InGaZnO4 with an amorphous structure, O atom (bonded to 1 In and 2 Ga; 3.11 Å from the defect) at interstitial H (charge -1; as H on metal; nearest metals Ga at 1.6 Å, Zn at 2.9 Å, Ga at 3.2 Å, In at 3.2 Å and Ga at 3.3 Å) / HSE06 on r²SCAN geometries (remark: such values missed their lab check; a learned potential made the glass; usually not the lowest form at this charge) / C_Q (e²qQ/h) of ¹⁷O -4.53 MHz